* hydroxylated (101) face of α-cristobalite SiO<sub>2</sub> with 4.9 OH nm⁻² present as single silanols, loss peak (mostly the O-H stretch of weakly hydrogen-bonded OH bonded to Si; the lower in wavenumber of 2 such) in the infrared difference spectrum (after less before, reacting groups only, field normal to the surface, 20 cm-1 line width) of the step O-HfCl3* + glycol → O-HfCl2(OCH2CH2OH)* + HCl (earlier: HfCl4 binds at O-H and loses Cl as HCl), in-plane cell area of 1.6 nm²: r2SCAN+rVV10 (remark: such values missed their lab check in r2SCAN+rVV10; the product may have lower forms) harmonic normal-mode frequency 3706 cm^-1